Computed values

[DFT (r2SCAN)] Cu at a Σ = 13 (510)[001] symmetric tilt GB in body-centred cubic Mo, one solute atom per 0.76 nm² (remark: this method missed its lab check): energy change on moving the solute from a substitutional site in bulk Mo to the most stable segregation site = -1.02 eV